PBEsol on HSE06 geometries predicts that antisite phosphorus on the gallium sublattice in gallium phosphide (GaP) (charge -1, spin 1/2, about C3v symmetry, nucleus: P with 3 P at 2.29 to 2.30 Å, part of the defect and with the most spin) (remark: the isotropic part lacks core polarization; in a test radical the isotropic part was over 25% off the all-electron value) has an isotropic ³¹P hyperfine coupling a of 1522 MHz and an axial ³¹P hyperfine coupling b (A∥ = a + 2b) of 85.4 MHz.